{"formula": "wet-etch step in which aqueous HF2⁻ breaks the Si-O bond of the SiO2 cluster model Si(OH)2F-OSi(OH)3", "case": "etchant 1 mol dm⁻³, 1 additional explicit solvent water, associative mechanism", "xc": "LC-ωPBE-D3(BJ)/SMD//B3LYP-D4", "remark": "this method missed its lab check; with so few waters the barrier may be far off", "activation free energy at 25 °C (largest rise from the reactants or any earlier minimum) [kJ/mol]": 40.7, "log₁₀(k_TST/s⁻¹) per bond (25 °C, [etchant] = 1 M)": 5.7}
{"formula": "substitutional B on a Si site at the C54 TiSi2(001)/N-terminated TiN(111) coincidence interface", "case": "Si-site substitutional, d = 3.0 Å from the interface plane, solute density 1 per 1.38 nm², commensurate at 7:19 surface cells, rotated through 4.2°, TiN lattice strained by -3.1% and -3.6%, axes labelled so a < b < c", "xc": "r²SCAN", "remark": "not checked against measurements; an idealized interface, with no sites tried inside the TiN", "segregation energy relative to a substitutional site in bulk TiSi2 (negative = favorable segregation) [eV]": -1.51}
{"formula": "Pd adatom on Au(100)", "xc": "transition-state theory on r2SCAN+rVV10", "remark": "this method missed its lab check on barriers; the prefactor is assumed, and may be tenfold off", "exchange rate per path with a surface atom at 25 °C [s⁻¹]": 1.8e+06, "exchange rate per path with a surface atom at 100 °C [s⁻¹]": 3.2e+07, "exchange rate per path with a surface atom at 250 °C [s⁻¹]": 8.7e+08, "exchange rate per path with a surface atom at 400 °C [s⁻¹]": 5.4e+09}
{"formula": "AlN", "sg": "P63mc", "case": "ordered alloy with Bi on 1 of 8 N sites, wurtzite structure, neutral Al8N7Bi cell of symmetry P3m1, in shear on (10-10) along [-12-10], other stresses relaxed", "xc": "r²SCAN", "strain energy at 15.5% shear strain [meV/atom]": 67.3, "strain energy at 17.5% shear strain [meV/atom]": 80.7}
{"formula": "the gas-phase ligand exchange GaH2F + SiH4 → GaH3 + SiH3F", "xc": "CCSD(T)//ωB97X-D3(BJ)", "remark": "not checked against measurements", "enthalpy of reaction at 298 K [kJ/mol]": -24.7}
{"formula": "bixbyite indium sesquioxide", "sg": "Ia-3", "case": "Bi atom occupying an In lattice site (BiIn), In site with C2 symmetry, charge state +2, free-carrier scattering neglected, defect concentration 1 × 10²⁰ cm⁻³", "xc": "PBEsol (partly with r2SCAN force constants) + T-matrix and Boltzmann transport", "remark": "the same calculation in r2SCAN missed its lab check on dopants that give free carriers; the defect's scattering is probably a little low", "lattice thermal conductivity κL at 200 K [W/(m·K)]": 19.0, "lattice thermal conductivity κL at 400 K [W/(m·K)]": 8.62, "lattice thermal conductivity κL at 600 K [W/(m·K)]": 5.83}
{"formula": "the gas-phase ligand exchange Sn(N(CH3)2)4 + SiH2Cl2 → Sn(N(CH3)2)3Cl + SiH2ClN(CH3)2", "xc": "transition-state theory with Eckart tunneling on PBE0-D3(BJ)//ωB97X-D3(BJ)", "remark": "not checked against measurements; part of the path wasn't followed, so the barrier may be higher; a lower saddle may exist; overstated, as the saddle lies below the reactants", "log10(k∞/cm³ molecule⁻¹ s⁻¹) at 100 °C": -15.4, "log10(k∞/cm³ molecule⁻¹ s⁻¹) at 200 °C": -15.4, "log10(k∞/cm³ molecule⁻¹ s⁻¹) at 300 °C": -15.5, "log10(k∞/cm³ molecule⁻¹ s⁻¹) at 400 °C": -15.4}
{"formula": "α-aluminium oxide", "sg": "R-3c", "case": "Ga atom occupying an Al lattice site adjacent to a Mg atom occupying an Al lattice site (GaAl–MgAl), charge +1, spin 1, about C1 symmetry, nucleus: O with 3 Al at 1.86 to 2.04 Å, 6.17 Å from the atom with the most spin", "xc": "r2SCAN on HSE06 geometries", "¹⁷O NQCC [MHz]": -9.17, "Voronoi spin population of the atom [electrons]": 0.548}
{"formula": "amorphous oxide of Ga and Zn in the atomic ratio 1:1", "case": "O atom (neighbours Ga at 1.85 Å (which has 4 O), Zn at 1.92 Å (4 O), Zn at 2.04 Å (5 O)), pristine, quenched model 2, 1 eV broadening, energies calibrated against the measured ZnO peak", "xc": "LAK with a full core hole on r2SCAN geometries", "remark": "such values missed their lab check; a learned potential made the glass", "oxygen K-edge XAS onset (0.25 Mb cross-section threshold) [eV]": 531.87, "O K-edge XAS centroid (528–548 eV) [eV]": 538.51, "O K-edge XANES peak energy (peak 1 of 4) [eV]": 534.0, "photon energy of O K-edge absorption peak 2 of 4 [eV]": 538.7, "energy position of peak 3 of 4 in the O K-edge absorption spectrum [eV]": 542.4, "O K-edge NEXAFS peak position (4th of 4) [eV]": 546.1}
{"formula": "isolated slab with 8 metal-atom layers built from bulk P42/nmc HfO2 in the (112) orientation", "case": "planes indexed using lattice constants 3.6, 3.6, 5.2 Å, after adsorption of 2 H2O on each face of the 36 Å² cell", "xc": "r2SCAN on r2SCAN+rVV10 geometries", "remark": "the same calculation in r2SCAN+rVV10 missed its lab check; it may have no barrier to the lower form; only metastable", "γ_surf (mean of both faces, relative to the crystal and free H2O at 0 K) [J/m^2]": 0.06}
{"formula": "Ni growth on Ni(111) by thermal ALD from the amidinate Ni(Me-amd)2 and then SiH(CH3)3", "case": "doses: 10 Pa for 2 s then 100 Pa for 10 s, with 5 s purges, Me-amd: N,N'-dimethylacetamidinate", "xc": "a mean-field microkinetic model on RPBE//rev-vdW-DF2 (worse than guessing on published processes)", "remark": "this model missed its lab check; the model has no sink for the precursor's carbon, so any that stays limits growth; no growth of Ni, with solid C favoured; that may be false, as this functional puts deposition too far uphill", "net GPC (Ni, 100 °C) [atoms/nm²]": 0.00, "net GPC (Ni, 200 °C) [atoms/nm²]": 0.00, "net GPC (Ni, 300 °C) [atoms/nm²]": 0.00, "net GPC (Ni, 400 °C) [atoms/nm²]": 0.00}
{"formula": "As vacancy with added F near the interface of Al2O3 on GaAs(001) terminated by Ga", "case": "1.7 Å inside GaAs from interface 1, the cation-terminated top GaAs (001) surface capped by Al2O3", "xc": "HSE", "remark": "one site in one model; the defect moves or rebonds away from this site; includes a wider rearrangement of the stack; its depth differs with its charge; not checked against measurements", "detachment energy of fluorine as a free atom, with the charge state staying at 0 [eV]": 5.27, "detachment energy of fluorine as a free atom, with the charge state staying at -2 [eV]": 5.45, "binding energy with respect to free atomic fluorine for a Fermi level at the GaAs conduction-band edge (positive means favourable) [eV]": 4.80}